First-principles data

| compound | system | method | average Rh–C bond length between deposited atoms and the substrate [angstrom] |
|---|---|---|---|
| fcc Rh(111) with a C coverage of 8.0 atoms/nm², randomly deposited and annealed | sample-averaged (N = 2), 100 Å² surface area per cell | r2SCAN | 1.95 |